Calculated properties

Cu solute at the Σ9 (221)[11̄0] STGB in bcc Mo, replacing Mo, 1.12 solute atoms per nm² | LAK + Landauer transport (remark: the same calculation in r2SCAN missed its lab check on pure metals' clean boundaries; may not be converged) | Δγ_GB (specific resistance change from the clean GB): -0.042 fΩ m² | specific resistance (resistance × area): 0.902 fΩ m² | mean electron reflection probability: 51.0 % | G/A (Landauer): 0.5646 ×10¹⁵ S/m²
W at the Σ5 (001) twist grain boundary in fcc Ir, substituting for Ir, 2.71 solute atoms per nm² | LAK + Landauer transport (remark: the same calculation in r2SCAN missed its lab check on pure metals' clean boundaries; may not be converged) | Δγ_GB (specific resistance change from the clean GB): 0.136 fΩ m² | specific resistance (resistance × area): 0.759 fΩ m² | mean electron reflection probability: 60.2 % | G/A (Landauer): 0.7928 ×10¹⁵ S/m²